Computed values

4H-SiC (P63mc) with N on 6.25% of the Si sites (3.0×10²¹ cm⁻³), periodic array of neutral dopants, site beside 4 C (quasi-cubic), at the undoped r2SCAN lattice, site symmetry m / DFT-r2SCAN (remark: not checked against measurements; another form is close in energy, and other methods may prefer it) / mean nearest-neighbor distance of N 1.823 Å / shortest nearest-neighbor distance of N 1.570 Å / longest nearest-neighbor distance of N 2.550 Å / displacement of N from the lattice site 0.30 Å / magnetic moment per dopant 1 μB / mean nearest-neighbor distance of the replaced atom in the undoped host 1.885 Å